Computed values

With PBEsol, we obtain for the (001) surface of Ta2NbSi6 (space group C222) (19.8 Å film) (remark: doubtful: it includes the strain energy of another functional's geometry) a surface energy of 2.75 J/m2.
Calculations on the (110) surface of Co2PtAl (space group Pmmm) (6.4 Å film) with PBEsol yield a surface energy of 1.82 J/m2.